r2SCAN gives titanium at an interstitial site in 4H-silicon carbide a distance from the Ti atom to its nearest neighbour, C (charge +4) of 1.98 Å, a distance from the Ti atom to its nearest neighbour, C (charge +3) of 1.99 Å, a distance from the Ti atom to its nearest neighbour, C (charge +2) of 2.09 Å, a distance from the Ti atom to its nearest neighbour, C (charge +1) of 2.12 Å and a distance from the Ti atom to its nearest neighbour, C (charge 0) of 2.14 Å.